{"compound": "double perovskite barium indium niobate", "system": "Nb vacancy", "method": "DD-RSH-CAM", "remark": "further charges may be stable", "trap level Et − Ev (+3/+2) [eV]": 1.87, "trap depth Ec − Et (+3/+2) [eV]": 4.41, "trap level Et − Ev (+2/-1) [eV]": 2.46, "trap depth Ec − Et (+2/-1) [eV]": 3.82, "trap level Et − Ev (-1/-5) [eV]": 2.86, "trap depth Ec − Et (-1/-5) [eV]": 3.42}
{"compound": "CaF2", "space_group": "Fm-3m", "system": "Na on Ca's site next to interstitial F", "method": "HSE06", "total magnetization for charge state q = +1 [μ_B]": 1, "total magnetization for charge state q = 0 [μ_B]": 0, "total magnetization for charge state q = -1 [μ_B]": 1, "total magnetization for charge state q = -2 [μ_B]": 0}
{"compound": "Cd4MgSe5", "space_group": "R3m, rhombohedral", "system": "(01-120) surface, Cd4MgSe5-terminated, with Cd4MgSe5 beneath, from the bulk band edges", "method": "HSE06", "EA [eV]": 4.51}
{"compound": "Al2Cu2Se3S", "space_group": "C2, monoclinic", "system": "Se vacancy, site 2a at 0 0.73 0", "method": "r2SCAN with HSE06 band edges", "zero-phonon line energy E_ZPL for capture of a hole by the defect with charge -1 [eV]": 1.71, "E_rel (h⁺ capture at q = -1) [eV]": 0.21, "average phonon energy for hole capture in charge state -1 [meV]": 28, "lower bound on the electron–phonon coupling strength (Huang–Rhys S) for hole capture at defect charge -1": 7.5, "classical barrier for nonradiative hole capture in charge state -1 [eV]": 2.71, "PL band maximum ħω_max for radiative capture of a VBM hole in charge state -1 [eV]": 1.50}
{"compound": "β-gallium oxide", "space_group": "C2/m, monoclinic", "system": "Mg at the Ga position paired with Be at the Ga position", "method": "r2SCAN", "remark": "the host may rearrange around Be_Ga–Mg_Ga(+1)", "trap level Et − Ev (+1/0) [eV]": -0.11}
{"compound": "CoPd2Se2", "space_group": "Ibam", "system": "(010) surface, ending in Se over Pd", "method": "r2SCAN", "work function [eV]": 4.91}
{"compound": "akimotoite (MgSiO3)", "space_group": "R-3", "system": "Mg vacancy", "method": "r2SCAN with HSE06 band edges", "trap level Et − Ev (-1/-2) [eV]": 2.56, "trap depth Ec − Et (-1/-2) [eV]": 5.58}
{"compound": "ferroelectric orthorhombic hafnium oxide", "system": "Ta at the Hf position paired with Si at the Hf position", "method": "HSE06", "remark": "some electrons of Si_Hf–Ta_Hf(-6) may be the host's own; Si_Hf–Ta_Hf(-6) may not be converged; the host may rearrange around Si_Hf–Ta_Hf(-6); some electrons of Ta_Hf(-4) may be the host's own", "E_bind ((Si_{Hf}-Ta_{Hf})^{-6} from Si_{Hf}^{-2} + Ta_{Hf}^{-4}, > 0 is attractive) [eV]": -0.70}
{"compound": "InNi2Zr2Sb", "space_group": "I-42d, tetragonal", "system": "(101) surface, ZrSb-terminated, with Ni beneath, from the bulk band edges", "method": "r2SCAN", "EA [eV]": 3.70}
{"compound": "monoclinic MnSb2S4", "system": "(001) surface, S-terminated, with Sb beneath, from the bulk band edges", "method": "r2SCAN+rVV10", "VBM depth below vacuum [eV]": 4.82}
{"compound": "Eu2PdH4", "space_group": "Pnma", "system": "(001) surface, ending in Eu over 2 H, from the bulk band edges", "method": "r2SCAN", "EA [eV]": 1.37}
{"compound": "CdMg4S5", "space_group": "I-4m2, tetragonal", "system": "F at the S position, site 4f at 0 0.5 0.05", "method": "HSE06", "trap level Et − Ev (+1/-1) [eV]": 2.64, "trap depth Ec − Et (+1/-1) [eV]": 1.10}
{"compound": "NaMg2(SO3)2(OH)·H2O", "space_group": "P-1", "method": "r2SCAN+rVV10", "energy of exfoliation [meV/Å²]": 36.0, "E_exf [meV/atom]": 59, "rigid-layer exfoliation energy [meV/Å²]": 43.3, "depth of the monolayer valence band maximum below the vacuum level [eV]": 5.65, "depth of the monolayer conduction band minimum below the vacuum level [eV]": 0.73}
{"compound": "Ni9Y2La", "space_group": "R-3m, rhombohedral", "system": "(01-12) surface, terminated by 3 Ni, with Y beneath", "method": "r2SCAN", "mean tensile surface stress (τ11 + τ22)/2 [N/m]": 1.8}
{"compound": "KCuZrSe3", "space_group": "Cmcm", "system": "K on Cu's site, in the growth that favours it most", "method": "r2SCAN with HSE06 band edges", "energy of formation for net charge 0 with the electron chemical potential at the VBM [eV]": 3.14}
{"compound": "InZnF3", "space_group": "Cmcm, orthorhombic", "system": "(010) surface, In-terminated, with 2 F beneath, from the bulk band edges", "method": "HSE06", "VBM depth below vacuum [eV]": 4.48}